When Ba₃NiO₄ (R3̄c) (+2.4% uniaxial strain along [11-20], other dimensions held) is calculated with PBEsol (remark: without LO-TO splitting), the highest-frequency Γ mode without LO–TO splitting is 590 1/cm.
When HfAuIn (F4̄3m) (+1% biaxial strain in the (001) plane) is calculated with r2SCAN, the energy difference ΔE with respect to the unstrained lattice is 2.494 meV/atom and the mean biaxial stress (tension positive) is 1.822 GPa.